Simulation summary

Q: What does DFT (r2SCAN) give for Pd2Sn (Pnma)?
A: The Drude plasma frequency is 5.0 eV, the square root of the mean-square Fermi velocity is 0.66 ×10⁶ m/s, the logarithmic average phonon frequency ω_log is 8.5 meV, the λ-weighted rms phonon frequency √⟨ω²⟩ is 11 meV, the λ⟨ω²⟩ is 48 meV² and the phonon energy at which the cumulative electron-phonon coupling λ(ω) reaches half its total is 8.9 meV.

Task: estimate the DFT (r2SCAN) result for orthorhombic TiB (Pnma, no. 62).
Answer: ωp (E ∥ a) 3.4 eV, plasma energy ħω_p in the b direction 5.9 eV and plasma frequency ωp along c 3.7 eV

Q: What does DFT (r2SCAN) give for kotulskite (PdTe) (P63/mmc, no. 194)?
A: The ωp (E ∥ a) is 5.1 eV and the plasma frequency ωp along c is 6.7 eV.

Task: estimate the PBEsol + SOC result for hexagonal YScZn2Sn2 (P63/mmc, no. 194).
Answer: ωp (E ∥ a) 2.9 eV and plasma frequency ωp along c 2.3 eV

Task: estimate the DFT (r2SCAN) result for tetragonal NbNi6Al (P4/mmm, no. 123).
Answer: Drude plasma frequency 2.2 eV, square root of the mean-square Fermi velocity 0.38 ×10⁶ m/s, logarithmic average phonon frequency ω_log 21 meV, λ-weighted rms phonon frequency √⟨ω²⟩ 25 meV, λ⟨ω²⟩ 43 meV² and phonon energy at which the cumulative electron-phonon coupling λ(ω) reaches half its total 23 meV

Q: What does PBEsol + SOC give for monoclinic TaW (Cm, no. 8)?
A: The Drude plasma frequency is 6.7 eV, the square root of the mean-square Fermi velocity is 0.67 ×10⁶ m/s, the sum of the spin-up and spin-down DOS at the Fermi energy is 0.63 per eV per atom, the electron-phonon interaction constant λel-ph is 0.30, the electron–phonon transport coupling constant λtr is 0.28 and the phonon energy at which the cumulative transport electron-phonon coupling reaches half its total is 18 meV.

Task: estimate the PBEsol + SOC result for tetragonal BaSc2Sb2O (P4/mmm, no. 123).
Answer: Drude plasma frequency 2.2 eV, square root of the mean-square Fermi velocity 0.45 ×10⁶ m/s, logarithmic average phonon frequency ω_log 19 meV, λ-weighted rms phonon frequency √⟨ω²⟩ 27 meV, λ⟨ω²⟩ 140 meV² and phonon energy at which the cumulative electron-phonon coupling λ(ω) reaches half its total 20 meV

Task: estimate the PBEsol + SOC result for trigonal HfCu2P2 (P-3m1, no. 164).
Answer: ωp (E ∥ a) 2.7 eV and plasma frequency ωp along c 3.2 eV

Q: What does DFT (r2SCAN) give for orthorhombic CaPd5As2 (Immm, no. 71)?
A: The Drude plasma frequency is 3.4 eV, the square root of the mean-square Fermi velocity is 0.31 ×10⁶ m/s, the logarithmic average phonon frequency ω_log is 10 meV, the λ-weighted rms phonon frequency √⟨ω²⟩ is 13 meV, the λ⟨ω²⟩ is 150 meV² and the phonon energy at which the cumulative electron-phonon coupling λ(ω) reaches half its total is 9.6 meV.

Q: What does DFT (r2SCAN) give for tetragonal LaCoNiAs2 (P4/nmm, no. 129)?
A: The Drude plasma frequency is 3.9 eV, the square root of the mean-square Fermi velocity is 0.44 ×10⁶ m/s, the sum of the spin-up and spin-down DOS at the Fermi energy is 0.49 per eV per atom, the electron-phonon interaction constant λel-ph is 0.46, the electron–phonon transport coupling constant λtr is 0.52 and the phonon energy at which the cumulative transport electron-phonon coupling reaches half its total is 11 meV.

Q: What does DFT (r2SCAN) give for orthorhombic Y3In5 (Cmcm, no. 63)?
A: The ωp (E ∥ a) is 3.5 eV, the plasma energy ħω_p in the b direction is 2.8 eV and the plasma frequency ωp along c is 3.3 eV.

Task: estimate the DFT (PBEsol) result for hexagonal Zr2Fe3Si (P63/mmc, no. 194).
Answer: plasma frequency of the majority-spin carriers 2.5 eV, Fermi-level DOS of majority-spin electrons 0.36 per eV per atom, λ (majority spin) 0.37, majority-spin transport electron-phonon coupling constant 0.37, Drude plasma energy ħω_p in the minority-spin channel 2.0 eV and N(EF) for minority spin 0.26 per eV per atom

Q: What does DFT (r2SCAN) give for cubic Y3Ni6Ga2 (Im-3m, no. 229)?
A: The Drude plasma frequency is 2.2 eV, the square root of the mean-square Fermi velocity is 0.22 ×10⁶ m/s, the sum of the spin-up and spin-down DOS at the Fermi energy is 0.60 per eV per atom, the electron-phonon interaction constant λel-ph is 0.40, the electron–phonon transport coupling constant λtr is 0.37 and the phonon energy at which the cumulative transport electron-phonon coupling reaches half its total is 16 meV.

Q: What does DFT (PBEsol) give for rhombohedral Gd2CCl (R-3m, no. 166)?
A: The plasma frequency of the majority-spin carriers is 2.9 eV, the Fermi-level DOS of majority-spin electrons is 0.18 per eV per atom, the λ (majority spin) is 0.42, the majority-spin transport electron-phonon coupling constant is 0.46, the Drude plasma energy ħω_p in the minority-spin channel is 2.3 eV and the N(EF) for minority spin is 0.27 per eV per atom.

Q: What does PBEsol + SOC give for cubic BiPdSe (P213, no. 198)?
A: The Drude plasma frequency is 3.0 eV, the square root of the mean-square Fermi velocity is 0.39 ×10⁶ m/s, the sum of the spin-up and spin-down DOS at the Fermi energy is 0.48 per eV per atom, the electron-phonon interaction constant λel-ph is 0.40, the electron–phonon transport coupling constant λtr is 0.39 and the phonon energy at which the cumulative transport electron-phonon coupling reaches half its total is 12 meV.

Task: estimate the DFT (r2SCAN) result for orthorhombic Ni3P (Cmcm, no. 63).
Answer: ωp (E ∥ a) 3.8 eV, plasma energy ħω_p in the b direction 5.1 eV and plasma frequency ωp along c 3.2 eV

Q: What does DFT (r2SCAN) give for orthorhombic Nb3GaC (Cmcm, no. 63)?
A: The ωp (E ∥ a) is 3.6 eV, the plasma energy ħω_p in the b direction is 2.6 eV and the plasma frequency ωp along c is 3.7 eV.

Task: estimate the DFT (PBEsol) result for tetragonal GdRhSi3 (I4mm, no. 107).
Answer: spin-resolved plasma frequency ωp (each spin) 2.5 eV, DOS at EF per spin channel 0.19 per eV per atom, EPC constant λ (each spin) 0.39 and transport electron-phonon coupling constant for each spin channel 0.39

Task: estimate the DFT (r2SCAN) result for Nb3SiC (Cmcm).
Answer: Drude plasma frequency 3.6 eV, square root of the mean-square Fermi velocity 0.41 ×10⁶ m/s, logarithmic average phonon frequency ω_log 25 meV, λ-weighted rms phonon frequency √⟨ω²⟩ 34 meV, λ⟨ω²⟩ 530 meV² and phonon energy at which the cumulative electron-phonon coupling λ(ω) reaches half its total 23 meV

Task: estimate the PBEsol + SOC result for tetragonal BaMg2Au2 (I4/mmm, no. 139).
Answer: Drude plasma frequency 4.4 eV, square root of the mean-square Fermi velocity 0.61 ×10⁶ m/s, sum of the spin-up and spin-down DOS at the Fermi energy 0.49 per eV per atom, electron-phonon interaction constant λel-ph 0.31, electron–phonon transport coupling constant λtr 0.31 and phonon energy at which the cumulative transport electron-phonon coupling reaches half its total 8.3 meV

Q: What does DFT (r2SCAN) give for tetragonal Hf2Nb2Zn (I4/mmm, no. 139)?
A: The Drude plasma frequency is 5.2 eV, the square root of the mean-square Fermi velocity is 0.42 ×10⁶ m/s, the logarithmic average phonon frequency ω_log is 14 meV, the λ-weighted rms phonon frequency √⟨ω²⟩ is 16 meV, the λ⟨ω²⟩ is 230 meV² and the phonon energy at which the cumulative electron-phonon coupling λ(ω) reaches half its total is 16 meV.

Q: What does PBEsol + SOC give for tetragonal BaAuZn2Ge (I4mm, no. 107)?
A: The ωp (E ∥ a) is 4.7 eV and the plasma frequency ωp along c is 5.3 eV.

Task: estimate the DFT (r2SCAN) result for Zr6Ni16Si7 G-phase.
Answer: Drude plasma frequency 1.9 eV, square root of the mean-square Fermi velocity 0.18 ×10⁶ m/s, logarithmic average phonon frequency ω_log 24 meV, λ-weighted rms phonon frequency √⟨ω²⟩ 27 meV, λ⟨ω²⟩ 170 meV² and phonon energy at which the cumulative electron-phonon coupling λ(ω) reaches half its total 24 meV

Q: What does PBEsol + SOC give for tetragonal Ag3SnTe4 (I-42m, no. 121)?
A: The ωp (E ∥ a) is 2.5 eV and the plasma frequency ωp along c is 2.5 eV.